We ran HSE06-D3(BJ)//r2SCAN+rVV10 on the reaction Si-H* + AlCl3 → Si-AlCl2* + HCl (ligand exchange on a hydrogen-ended surface) on hydrogen-terminated Si(111) surface with one H atom bonded to each topmost Si (1.15 nm² surface cell) (remark: its k-points omit Γ, so the gap may be too wide) and found that its E_LUMO of the reacted slab vs. vacuum (any gas-phase product removed) is -3.86 eV.
When La-site Sc in hexagonal La2O3 in P-3m1 (most favourable atomic arrangement for each defect charge) is calculated with HSE06 (remark: not checked against measurements), the lowest eigenvalue of the elastic dipole tensor in charge state 0 (positive for lattice expansion) is -6.9 eV, the middle principal value of the elastic dipole tensor P_ij at q = 0 (positive = expands the crystal) is -6.9 eV and the P_1 in the 0 charge state (elastic dipole principal values ordered P_1 ≥ P_2 ≥ P_3, positive for dilatation of the crystal) is -1.2 eV.
When the cleavage of the Si–Si bond in the Si cluster model Si(OH)3-SiH3 by HF in water (3 added explicit waters, c(etchant) = 1 mol/L, along the associative path) is calculated with ωB97M-V/C-PCM//B3LYP-D4 (remark: this method missed its lab check), the free energy of the pre-reaction complex with respect to the isolated reactants at 25 °C is 17.5 kJ/mol, the ΔG(separated reactants → TS1) for Si-F formation with 2 H transfers at 25 °C is 63.4 kJ/mol, the G_rel of the intermediate (adduct, 25 °C, separated reactants as reference) is 40.4 kJ/mol, the ΔG(TS2) vs. separated reactants (Si–Si cleavage, 3 H transfers, 25 °C) is 79.7 kJ/mol and the ΔG_PC relative to isolated reactants (T = 25 °C) is -120.0 kJ/mol.
When a C atom (bonded to 3 H and N; C-N 1.46 Å) of intact adsorbed SiMe3(NMe2) on Ir(111) slab with a p(2×2) array of O adatoms in threefold fcc positions (¼ monolayer) (0.98 nm⁻² coverage) is calculated with r2SCAN on r2SCAN+rVV10 geometries (remark: at best metastable, as a reacted form is lower), the ground-state q_Bader(C) is 0.37 e, the q_Bader(C) with the core hole (hole charge included) is -0.75 e and the core-hole-induced increase in the adsorbate's Bader electron count (overestimates CT) is 0.43.
When the etch step H(g) → H (on its neighbour Ge), with none of the surface's bonds parted (the first reaction of H• near the Ge-Ge back bond of (*Ge)3GeCl) on Cl-terminated Ge(111) with one Cl per top-layer Ge atom (surface unit cell of 1.25 nm²) is calculated with RPBE//r2SCAN+rVV10 (remark: r2SCAN+rVV10 missed its lab check on barriers; a lower path may exist; another bond may react more easily; semilocal DFT tends to lower or remove radicals' barriers; the saddle may be that of another motion), the barrier height measured from the adsorbed state is 0.26 eV, the saddle-point energy relative to the separated reactants is 0.33 eV, the activation energy of the reverse reaction is 0.50 eV and the highest overall barrier between any state and a later state on the energy profile is 0.33 eV.
We ran r2SCAN+rVV10 on the removal of one surface atom as Co(g) on initially bare CoSi2(111), ending in a Si-Co-Si trilayer, after adsorbing 8.2 H per nm² (1.10 nm² cell) (remark: not checked against measurements; an upper bound) and found that its minimum removal energy over the sites sampled, any ligands coming from the surface is 6.92 eV.
We ran B2GP-PLYP-D3(BJ)//ωB97X-D3(BJ) on gaseous BMe3(NH3) (name: amminetrimethylboron) (remark: not checked against measurements) and found that its vertical ionisation energy (VIE) is 9.59 eV and its AIE is 8.38 eV.
We ran HSE06 on r2SCAN geometries on an In atom (neighbours O at 2.12, 2.19, 2.26 and 2.39 Å; H at 2.16 Å; nearest metal Ga at 2.95 Å; 2.16 Å from the defect) with the most spin in its sphere at an O vacancy holding one H (charge 0; as H on metal; the missing O was bonded to 1 In, 1 Ga and 1 Zn; nearest metals Zn at 1.9 Å, In at 2.2 Å, Ga at 2.9 Å, Zn at 3.3 Å and Zn at 3.7 Å) in amorphous InGaZnO_x (In/Ga/Zn molar ratio 1/3/2) (remark: not checked against measurements; a learned potential made the glass; this method's Ga and In couplings were 30 to 70% too small in two measured radicals; the isotropic part lacks core polarization; this form is never the stable one in HSE06) and found that its isotropic hyperfine constant A_iso of ¹¹⁵In is 2916 MHz, its principal ¹¹⁵In hyperfine coupling constant of least magnitude is 2834 MHz, its principal value of A(¹¹⁵In) with the second-largest magnitude is 2835 MHz and its strongest principal hyperfine coupling to the indium-115 nucleus is 3079 MHz.
When HN(CH3)2 adsorbed on Co(0001) is calculated with rev-vdW-DF2, the d(N_ads–Co_surf), shortest is 2.12 angstrom and the C–N bond distance in the adsorbate is 1.48 angstrom.
When *HCN → *CN + *H on the Hf/N-terminated HfN(100) facet is calculated with r2SCAN+rVV10//rev-vdW-DF2 (remark: the same calculation in rev-vdW-DF2 missed its lab check), the E_a,app (from the gas-phase reactant) is -1.38 eV.
When a C atom (bonded to 4 Si at 1.81 to 1.99 Å; 1.8 Å from the defect's centre; 1.2 Å into the 4H-SiC from the interface at the Si face (0001) of 4H-SiC) at a Si dangling bond (backed by three C) (charge +1; 1.1 Å into the 4H-SiC from the interface at the Si face (0001) of 4H-SiC) in a stack of SiO2 on the polar faces of 4H-SiC (model 2) is calculated with HSE06 (remark: one small model of the interface), the C IAO charge (ground state) is -1.07 e.
When gaseous RhCl2(NH2) (name: amidodichlororhodium) is calculated with r2SCAN-D4//ωB97X-D3(BJ) (remark: not checked against measurements; a ground state's spin is unsure), the vertical ionisation energy (VIE) is 8.74 eV, the AIE is 8.69 eV, the VEA is 1.87 eV and the adiabatic electron affinity (AEA) is 2.82 eV.
When an O vacancy near the interface of HfO2/SiO2 on Si(001) (2.2 Å into the amorphous SiO2 from interface 4, the lower (001) face of Si against SiO2, at a site bonded to 2 Si) is calculated with HSE06 (remark: one site in one model; one charge is only metastable; this method missed its lab check), the defect level (+1/0) above E_V of silicon is -0.41 eV, the E_CBM(Si) − ε(+1/0) is 1.54 eV, the (+1/0) charge transition level above the VBM of amorphous HfO2 is 2.81 eV, the E_CBM(a-HfO2) − ε(+1/0) is 2.75 eV, the (+1/0) charge transition level above the VBM of amorphous SiO2 is 3.39 eV and the E_CBM(a-SiO2) − ε(+1/0) is 4.08 eV.
When F-site Si in CaF2 in Fm-3m is calculated with HSE06 (remark: a charge may not be stable; the host's gap may be too narrow), the (+1/0) thermodynamic transition level above the valence band edge is 6.87 eV, the donor ionization energy (+1/0) is 2.58 eV, the acceptor ionization energy (0/-1) is 6.89 eV and the (0/-1) thermodynamic transition level below the conduction band edge is 2.55 eV.
We ran HSE06 on r2SCAN geometries on an O atom (bonded to 3 In and 1 Zn at 2.04 to 2.15 Å) in amorphous indium zinc oxide with an atomic In:Zn ratio of 1:1 (melt-quench model no. 1, without defects) (remark: such values missed their lab check; a learned potential made the glass) and found that its ¹⁷O quadrupolar coupling constant C_Q is 1.14 MHz.
We ran scalar-relativistic PBE0 on an isolated pair of neutral B and La atoms (lowest electronic state found, spin-unrestricted) (remark: unlike r2SCAN's) and found that its 2M_S at R = 0.15 Å is 0.00.
We ran rev-vdW-DF2 on H atom transfer from adsorbed NH2 to the Si-terminated NiSi2(111) surface, leaving NH* (remark: this method missed its lab check) and found that its intrinsic activation energy of the surface step, from the adsorbed reactant is 1.62 eV.
When the aqueous conversion of [Al(C6H5O7)(OH)(H2O)2]⁻ (octahedral, singlet, ligand bound by 1 alcohol OH and 2 carboxyl O, protonated at coordinated alcohol O) to [Al(C6H5O7)(OH)(H2O)]⁻ (trigonal bipyramidal, singlet, ligand bound by 1 alcohol O and 2 carboxyl O, protonated at carboxyl O) (balanced by liquid water; ligand, in any protonation state: citrate) is calculated with LC-ωPBE-D3(BJ)/SMD//B3LYP-D4 with no outer waters (remark: not checked against measurements), the standard Gibbs free energy change at 25 °C is 4.2 kJ/mol.
When an O atom (bonded to 1 In, 2 Ga and 1 Zn; 3.92 Å from the defect) at an O vacancy holding one H (charge -1; as H on metal; the missing O was bonded to 2 In and 2 Zn; nearest metals In at 1.5 Å, In at 2.1 Å, Zn at 2.5 Å, Zn at 2.6 Å and Ga at 3.9 Å) in InGaZnO4 in a low-density amorphous state at 5.24 g/cm³ is calculated with LAK on r2SCAN geometries (remark: such values missed their lab check; a learned potential made the glass; metals trap two of the electrons, and in HSE06 such forms are almost never as stable as charge +1), the ¹⁷O quadrupolar coupling constant C_Q is 2.49 MHz.
When the SiHCl3/monoclinic ZrO2(-111) adsorption system, bare surface (molecularly adsorbed at 0.75 per nm²) is calculated with r2SCAN+rVV10 (remark: not checked against measurements; at best metastable, as a reacted form is lower in r2SCAN+rVV10), the adsorption energy (negative if bound) is -1.54 eV.
When monoclinic (P21/c) Hf0.5Zr0.5O2 with Y on 6.25% of the cation sites, Gd on 6.25% of the cation sites and compensating vacancies on 3.12% of the O sites (stress-free, one quasi-random Hf14Zr14Y2Gd2O62 cell) is calculated with HSE06 (remark: not checked against measurements; 4f levels left out), the calculated bandgap (counting any defect levels) is 5.2 eV.
When gaseous HfBr3 (10 Pa in 100 Pa N2) is calculated with unimolecular rate theory on PBE0-D3(BJ) (remark: the same calculation in ωB97M-V missed its lab check on main-group rates), the lg(k_upper / s⁻¹) at 100 °C, one-step unimolecular decomposition, sum over channels is -46.5, the lg(k_upper / s⁻¹) at 200 °C, one-step unimolecular decomposition, sum over channels is -33.9, the lg(k_upper / s⁻¹) at 300 °C, one-step unimolecular decomposition, sum over channels is -25.8 and the lg(k_upper / s⁻¹) at 400 °C, one-step unimolecular decomposition, sum over channels is -20.2.
When pseudomorphic Ta on single-layer MoS2 (1 ML thick) is calculated with r2SCAN+rVV10, the work function is 4.74 eV, the nearest-neighbor distance from the first layer to substrate S is 2.38 angstrom, the QTAIM (Bader) charge per atom of the first layer is 0.78 e, the absolute Hirshfeld spin moment per atom of the top layer is 0.00 μ_B and the d-band center of the top layer relative to the Fermi level is 0.62 eV.
When the Mo(CH2CHCCH2)/Mo(110) adsorption system is calculated with rev-vdW-DF2 (remark: this method missed its lab check; a bond is so stretched that an adsorbate may be little more than its pieces; some starts fell apart, so it may be short-lived), the formation energy referenced to solid Mo and gas-phase CH4 and H2 is 3.48 eV.
When the gas-phase dissociation BCl2(NH3) → BCl(NH3) + Cl is calculated with r2SCAN-D4//ωB97X-D3(BJ) (remark: not checked against measurements), the ΔE_diss(0 K) is 4.65 eV.
When gaseous ReF5 (name: rhenium pentafluoride) is calculated with ωB97M-V//ωB97X-D3(BJ) (remark: not checked against measurements), the vertical ionisation energy (VIE) is 10.86 eV, the AIE is 10.43 eV, the VEA is 2.19 eV, the adiabatic electron affinity (AEA) is 3.36 eV and the anion VDE is 4.22 eV.
We ran harmonic transition-state theory on optB88-vdW//rev-vdW-DF2 on the CH2C(O)CHCHCHCH* + O* → CH2C(O)CHCCHCH* + OH* step on the (111) surface of Rh (remark: the same calculation in rev-vdW-DF2 missed its lab check on barriers) and found that its log10 of the forward reaction rate per site in s⁻¹ at unit coverages and 200 °C is -1.7, its log10 of the forward reaction rate per site in s⁻¹ at unit coverages and 300 °C is 1.0, its log10 of the forward reaction rate per site in s⁻¹ at unit coverages and 400 °C is 2.9 and its log10 k_b (s⁻¹ per site, unit coverages) at 300 °C is 2.7.
When gaseous CrO (name: chromium monoxide) is calculated with CCSD(T)//ωB97X-D3(BJ) (remark: not checked against measurements; a ground state's spin is unsure; spin-contaminated), the anion VDE is 1.28 eV.
When the gas-phase ion-pair formation e⁻ + InMe2(OMe) → InMe2⁺ + OCH3⁻ + e⁻ is calculated with CCSD(T)//ωB97X-D3(BJ) (remark: not checked against measurements), the thermochemical reaction threshold ΔE(0 K) is 7.79 eV.
We ran HSE06 (relaxed in HSE06) on a single N2 molecule in an interstitial position in amorphous In2O3 (void-adjacent site where it sits as molecular N2 in charge state 0, neither N bonded to a metal, E_F at the CBM, relative to N2 gas) (remark: a learned potential made the glass; not checked against measurements; without dispersion; one site in one model) and found that its formation energy in charge state 0 is 1.54 eV.
We ran RPBE//rev-vdW-DF2 on AlH2Cl adsorbed on Al/Rh-terminated RhAl(110) (remark: the same calculation in rev-vdW-DF2 missed its lab check) and found that its adsorption energy E_ads (negative = bound) is -2.59 eV and its formation energy referenced to solid Al and gas-phase HCl and H2 is -2.79 eV.
We ran scalar-relativistic LDA on a single gas-phase pair of neutral Li and Re atoms (lowest-energy state found, zero impact parameter, as a function of c.m. collision energy) (remark: not checked against measurements; lacks spin-orbit coupling, which matters here) and found that its distance of closest approach at 1 eV is 1.708 angstrom, its distance of closest approach at 3 eV is 1.522 angstrom, its distance of closest approach at 10 eV is 1.206 angstrom, its distance of closest approach at 30 eV is 0.977 angstrom and its distance of closest approach at 100 eV is 0.736 angstrom.